At the r2SCAN meta-GGA level, RhCaAs2 [#63] shows a net magnetization of 0.00 Bohr magnetons per atom.
At the HSE06 hybrid DFT level, ordered HgGe0.5Si0.5P2 [#82] shows a net magnetization of 0.00 Bohr magnetons per atom.
At the r2SCAN+rVV10 level, Te17Se12 [#1] shows a net magnetization of 0.00 Bohr magnetons per atom.
According to DFT (PBEsol), Cr47MoC48 [#189] has a net magnetization of 0.00 Bohr magnetons per atom.
According to r2SCANh, Ta3N5 [#63] has a net magnetization of 0.00 Bohr magnetons per atom.
According to r2SCAN+rVV10, AlB2-type NbB2 [#191] has a net magnetization of 0.00 Bohr magnetons per atom.
According to r2SCANh, NbNaO3 [#33] has a net magnetization of 0.00 Bohr magnetons per atom.
According to r2SCAN meta-GGA, PtCa3Sr [#57] has a net magnetization of 0.00 Bohr magnetons per atom.
According to r2SCAN+rVV10, Sn4Ti6Zr [#194] has a net magnetization of 0.07 Bohr magnetons per atom.
At the rev-vdW-DF2 level, SbPO4 [P21/m] shows a net magnetization of 0.00 Bohr magnetons per atom.
According to r2SCAN meta-GGA, RuMg3Y [#62] has a net magnetization of 0.00 Bohr magnetons per atom.
According to B3LYP, Pb7NiTi8O24 [Pm] (remark: the magnetic order is undecided) has a net magnetization of 0.05 Bohr magnetons per atom.